At the rev-vdW-DF2 level, Ti(N(CH3)2)2Cl2 adsorbed on Al-terminated Al3Ti(110) precovered with 8.6 C per nm² (1.4 nm² cell) (remark: the surface itself rearranges; the layer rearranges into a lower form than its reference; it may split as it lands; the layer has a lower arrangement that the search missed; may include a further rebuilding of the surface) shows a minimum bond length from adsorbed-species titanium to surface aluminum of 2.88 Å, a minimum bond length from adsorbed-species nitrogen to surface aluminum of 1.92 Å, a minimum bond length from adsorbed-species chlorine to surface aluminum of 2.28 Å, a r$_{max}$(Ti–N), adsorbate-internal bonds of 2.15 Å, a d_C–N of the adsorbed species of 1.48 Å and a r$_{max}$(Ti–Cl), adsorbate-internal bonds of 2.50 Å.